Calculated properties

r²SCAN predicts that tetragonal GaNbNiRu in I-4m2 has a real relative permittivity (n² − k²) at 633 nm of 9.4 and an ε2 at 633 nm of 34.

r²SCAN gives Ca3Au2Bi in P-3m1 a real relative permittivity (n² − k²) at 633 nm of -5.3 and an ε2 at 633 nm of 18.

r²SCAN predicts that Sc2Ir3Si in P63/mmc has a real relative permittivity (n² − k²) at 633 nm of 3.4 and an ε2 at 633 nm of 23.

r²SCAN predicts that monoclinic Ga3La in C2/m has a real relative permittivity (n² − k²) at 633 nm of 4.1 and an ε2 at 633 nm of 27.

r²SCAN gives rhombohedral Pd9Sr2Y in R-3m a real relative permittivity (n² − k²) at 633 nm of -5.8 and an ε2 at 633 nm of 19.

r2SCAN+rVV10 predicts that monoclinic As4CaLa2Zr in P2/m has a real relative permittivity (n² − k²) at 633 nm of 7.7 and an ε2 at 633 nm of 12.

r²SCAN gives orthorhombic Au2La3N in Cmcm a real relative permittivity (n² − k²) at 633 nm of -3.7 and an ε2 at 633 nm of 8.8.

r2SCAN+rVV10 predicts that orthorhombic As2Ba2Bi in Immm has a real relative permittivity (n² − k²) at 633 nm of 2.5 and an ε2 at 633 nm of 11.

r²SCAN gives cubic Ge12Pd4Sr in Im-3 a real relative permittivity (n² − k²) at 633 nm of -1.4 and an ε2 at 633 nm of 23.

r²SCAN predicts that orthorhombic GeNi2Pt in Cmcm has a real relative permittivity (n² − k²) at 633 nm of -4.5 and an ε2 at 633 nm of 19.

r²SCAN predicts that tetragonal Pt9Sc2Ti in P4/mmm has a real relative permittivity (n² − k²) at 633 nm of 17 and an ε2 at 633 nm of 33.

r²SCAN gives hexagonal CoPt3 in P-6m2 a real relative permittivity (n² − k²) at 633 nm of -14 and an ε2 at 633 nm of 22.